Simulation summary

formula & space group & functional & remark & formation energy referenced to the I-42m phases of PbHg$_3$S$_4$ and PbZn$_3$S$_4$ [meV/atom] \\
\hline
PbZn$_2$HgS$_4$ (lead zinc mercury sulfide) & I-42m & DFT-HSE06 & doubtful: it includes the strain energy of another functional's geometry & 9.044 \\